DFT results

formula  system  method  remark  result
decomposition of surface-bound O3 to surface-bound O2 and O on Ir(111) with 2.9 coadsorbed PF3 per nm²  in-plane cell area 1.03 nm²  RPBE//rev-vdW-DF2  not checked against measurements; a stray imaginary mode, so a lower structure may lie near; an adsorbed state may be short-lived; it may split as it lands  reaction energy at infinite separation of the adsorbed species -2.01 eV
step N2O* → N2* + O* on hfac-precovered Rh(111) (1.3 hfac/nm²)  1.57 nm² cell, hfac: hexafluoroacetylacetonate  RPBE//rev-vdW-DF2  not checked against measurements  reaction energy at infinite separation of the adsorbed species -2.65 eV
fluorinated monoclinic HfO2(-111), with 18.3 F per nm²  ligand transfer F* + SiH4 → H* + SiH3F, which hands H to a top Hf atom (originally bonded to 5 F and 3 O), 1.31 nm² cell  rev-vdW-DF2//r2SCAN+rVV10  not checked against measurements; the product has a lower form; the starting site has a lower form; the surface is metastable, as it has a lower form  ΔEr from isolated reactants to desorbed products 1.06 eV; energy of the desorbed gaseous product relative to its adsorbed state 0.23 eV
elementary step Al(C2H5)3* → Al(C2H5)2* + C2H5* over Al/Cu-terminated η2-CuAl(001) with lattice axes ordered b < c < a  -  r2SCAN+rVV10//rev-vdW-DF2  this method puts whole depositions too far uphill  reaction energy at infinite separation of the adsorbed species -0.27 eV
reaction Al(dmap)I2* → Al(dmap)I* + I* on Al-terminated NiAl(100)  dmap: 1-dimethylamino-2-propoxide  rev-vdW-DF2  this method puts whole depositions too far uphill  reaction energy at infinite separation of the adsorbed species -0.29 eV
reaction HI* → H* + I* on Mo(110) precovered with 1.7 PhEt per nm²  1.75 nm² cell, PhEt: ethylbenzene  optB88-vdW//rev-vdW-DF2  not checked against measurements; the search may have missed a lower arrangement of the layer  reaction energy at infinite separation of the adsorbed species -2.52 eV
reaction Al(N(CH3)2)2(MeCp)* → Al(N(CH3)2)(MeCp)* + N(CH3)2* on Al-terminated D023-ZrAl3(110)  -  rev-vdW-DF2  this method puts whole depositions too far uphill  reaction energy at infinite separation of the adsorbed species -0.66 eV
AlH(CH2CHCH2)(a) → Al(CH2CHCH2)(a) + H(a) on the Al-terminated (10-11) face of Ni2Al3  -  RPBE//rev-vdW-DF2  this method puts whole depositions too far uphill  reaction energy at infinite separation of the adsorbed species 0.09 eV